DFT results

| Compound | System | Method | Remark | ΔE vs. Pca2_1 [meV per formula unit] |
|---|---|---|---|---|
| m-ZrO₂ (space group P21/c) with substitutional La at 12.5% and Ti at 6.25% of cation sites plus charge-compensating vacancies at 3.12% of O sites | stress-free, Zr₂₆La₄Ti₂O₆₂ SQS supercell, one configuration | HSE06 on r²SCAN+rVV10 geometries | not checked against measurements; the polar phase is strongly distorted | -21.8 |
| monoclinic (P21/c) ZrO2 with Al on 12.5% of the cation sites and F on 6.25% of the anion sites | stress-free, one quasi-random Zr28Al4O60F4 cell | LDA | not checked against measurements; the polar phase is strongly distorted; a more distorted form of the stress-free polar phase is lower | -50.1 |